Calculated properties

Pd4Pt4In in I4/mmm by LDA (VWN) (remark: doubtful: it includes the strain energy of another functional's geometry) -> ΔH_mix relative to Pt8In (I4/mmm) and Pd8In (I4/mmm) -33.82 meV atom⁻¹